A free-standing 0.83 nm thick (101) film of IrSi (space group Pnma) (12 atomic layers, both faces Ir-terminated and cut 0.21 Å above the next Si layer, 300 K, current along [010]) was studied in r2SCAN (remark: not checked against measurements; magnetic here, unlike the bulk, perhaps spuriously; functionals differ widely on its moments), where its ballistic conductance per unit width equals 6.50 G₀/nm, its ballistic conductance per unit cross-sectional area equals 0.606 ×10¹⁵ S/m², its ballistic G/A as a fraction of the bulk value equals 0.890, its σ/σ_bulk (same constant τ) equals 0.684 and its relative contribution of the majority spin channel to the total ballistic conductance equals 57 %.
A free-standing (001) nanofilm (thickness 2.95 nm) of NbAs (space group I4₁md) (20 atomic layers, unlike faces with the top one Nb-terminated, 300 K, current along the less conductive in-plane <100> axis) was studied in PBEsol on rescaled r2SCAN geometries (remark: not checked against measurements), where its ballistic conductance per unit width equals 8.89 G₀/nm, its ballistic conductance per unit cross-sectional area equals 0.236 ×10¹⁵ S/m², its ballistic G/A as a fraction of the bulk value equals 4.34, its σ/σ_bulk (same constant τ) equals 3.22 and its relative contribution of the majority spin channel to the total ballistic conductance equals 49 %.